r2SCAN gives tetragonal La4Sn3PbO4 (space group #107) a mixing energy relative to LaSnO and LaPbO in the P4/nmm structure of 1.793 meV/atom.
PBEsol predicts that tetragonal La2SnPbO2 (space group #99) has a mixing energy relative to LaSnO and LaPbO in the P4/nmm structure of 2.545 meV/atom.